According to CCSD(T)//ωB97X-D3(BJ), the gas-phase ion-pair formation e⁻ + (CF3)2C=CH2 → CF3C(CF2)CH2⁺ + F⁻ + e⁻ (parent molecule: hexafluoroisobutene) (remark: not checked against measurements) has an E_th (thermochemical, 0 K) of 9.74 eV.
At the r2SCAN-D4//ωB97X-D3(BJ) level, the gas-phase dissociative ionization e⁻ + GaBr3(SMe2) → GaBr2(SMe2) + Br⁺ + 2 e⁻ (remark: not checked against measurements) shows an E_th (thermochemical, 0 K) of 15.53 eV.
At the r2SCAN-D4//ωB97X-D3(BJ) level, the gas-phase dissociative electron attachment e⁻ + In(CH2tBu)Cl2 → In(CH2tBu)Cl + Cl⁻ (remark: not checked against measurements) shows an E_th (thermochemical, 0 K) of 0.31 eV.
At the PBE0-D3(BJ)//ωB97X-D3(BJ) level, the gas-phase reaction e + SnOI → SnO + I⁺ + 2e (remark: not checked against measurements) shows an E_th (thermochemical, 0 K) of 11.37 eV.
According to ωB97M-V//ωB97X-D3(BJ), the gas-phase electron-impact dissociative ionization e + IrH(CO)4 → Ir(CO)4⁺ + H + 2e (remark: not checked against measurements) has an E_th (thermochemical, 0 K) of 9.89 eV.
According to B2GP-PLYP-D3(BJ)//ωB97X-D3(BJ), the gas-phase ion-pair formation e⁻ + SiEt3Cl → SiEt2Cl⁻ + C2H5⁺ + e⁻ (remark: not checked against measurements) has an E_th (thermochemical, 0 K) of 10.28 eV.
At the CCSD(T)//ωB97X-D3(BJ) level, the gas-phase dissociative ionization e⁻ + CoCl2(AsH3) → CoCl(AsH3)⁺ + Cl + 2 e⁻ (remark: not checked against measurements) shows an E_th (thermochemical, 0 K) of 11.12 eV.
At the ωB97M-V//ωB97X-D3(BJ) level, the gas-phase dissociative electron attachment e⁻ + ZrCl2(OtBu) → ZrCl(OtBu) + Cl⁻ (remark: not checked against measurements; a ground state's spin is unsure) shows an E_th (thermochemical, 0 K) of 1.85 eV.
At the ωB97M-V//ωB97X-D3(BJ) level, the gas-phase ion-pair formation e⁻ + PdMe2 → PdMe⁺ + CH3⁻ + e⁻ (remark: not checked against measurements) shows an E_th (thermochemical, 0 K) of 9.79 eV.
According to CCSD(T)//ωB97X-D3(BJ), the gas-phase dissociative electron attachment e⁻ + Te(SiMe3)Cl → TeCl⁻ + SiMe3 (remark: not checked against measurements) has an E_th (thermochemical, 0 K) of 0.52 eV.
According to B2GP-PLYP-D3(BJ)//ωB97X-D3(BJ), the gas-phase dissociative electron attachment e⁻ + C6H5I → C6H4I⁻ (SMILES Ic1[c]cccc1) + H (parent molecule: iodobenzene) (remark: not checked against measurements) has an E_th (thermochemical, 0 K) of 2.99 eV.
At the B2GP-PLYP-D3(BJ)//ωB97X-D3(BJ) level, the gas-phase reaction e + NiF2 → NiF + F⁺ + 2e (remark: not checked against measurements) shows an E_th (thermochemical, 0 K) of 22.06 eV.
At the CCSD(T)//ωB97X-D3(BJ) level, the gas-phase dissociative electron attachment e⁻ + ReO2Cl → ReO2 + Cl⁻ (remark: not checked against measurements; some of this molecule's thresholds have a large triples correction) shows an E_th (thermochemical, 0 K) of 1.24 eV.
At the B2GP-PLYP-D3(BJ)//ωB97X-D3(BJ) level, the gas-phase dissociative ionization e⁻ + TaMeCl2 → TaMeCl + Cl⁺ + 2 e⁻ (remark: not checked against measurements; a ground state's spin is unsure) shows an E_th (thermochemical, 0 K) of 18.05 eV.
At the PBE0-D3(BJ)//ωB97X-D3(BJ) level, the dissociative attachment process e + SiBrI → I + SiBr⁻ in the gas phase (remark: not checked against measurements) shows an E_th (thermochemical, 0 K) of 1.52 eV.
At the CCSD(T)//ωB97X-D3(BJ) level, electron-attachment-induced dissociation of gaseous PbCl into Cl⁻ and a neutral lead atom (remark: not checked against measurements; an atom's spin-orbit lowering may be too small) shows an E_th (thermochemical, 0 K) of -0.30 eV.